First-principles data

formula	space group	case	method	remark	ν at 50% cumulative κ$_L$ [THz]	phonon MFP at 50% thermal conductivity accumulation [nm]
bixbyite In2O3	Ia-3	B on O's site, charge +5, B relaxed off the site, like an interstitial beside a vacancy, no free-carrier scattering, 1e20 defects/cm³, 300 K, relaxation-time approximation	PBEsol (partly with r2SCAN force constants) + T-matrix and Boltzmann transport	the same calculation in r2SCAN missed its lab check on dopants that give free carriers; the defect's scattering is probably a little low	1.1	160